Computed values

- ordered Cs0.5K0.5CN5O2 [#1]: DFT-HSE06 average distance between Cs and its 8 nearest neighbours 3.276 Å